Formula & Symmetry & Case & Theory & Remark & Defect formation energy [eV] \\
\hline
MgGeTi2O6 & R3 & neutral Ge vacancy defect, 40-atom cell, chemical potentials of the pure elements & DFT (r2SCAN) & doubtful: it includes the strain energy of another functional's geometry & -1.26 \\
hexagonal InGaO3 & P63/mmc & neutral In-on-Ga antisite, 30-atom cell, from the pure elements & SevenNet-l3i5 (machine-learned potential) & - & 1.08 \\
HfZrN2I2 & R3m & neutral N vacancy (next to 1 Hf and 3 Zr), 24-atom cell, from the pure elements & SevenNet-l3i5 (machine-learned potential) & doubtful: it includes the strain energy of another functional's geometry & 3.14 \\
4H-ZnS & P63mc & neutral Zn vacancy defect (site 1 of 2), 32-atom host supercell, Zn-rich regime & SevenNet-l3i5 (machine-learned potential) & - & 3.79 \\
Al4W & P1 & neutral W antisite on the Al site (site 6 of 7), 30-atom host supercell, W-rich regime & DFT (PBEsol) & doubtful: it relaxed to a cell whose proportions differ from the given one's by over 8% & 0.92 \\
Li6VCl8 & Fm-3m & neutral Cl vacancy (5-fold site), 30-atom cell, from the pure elements & DFT (LDA) & - & 4.40 \\
β-ZrNI & - & neutral Zr vacancy defect, 24-atom cell, chemical potentials of the pure elements & RPBE & doubtful: it includes the strain energy of another functional's geometry & 8.96 \\
GaB5As6 & Pmm2 & neutral Ga antisite on the As site (site 3 of 4), 24-atom cell, chemical potentials of the pure elements & r2SCAN+D3(BJ) & doubtful: it includes the strain energy of another functional's geometry & 2.22 \\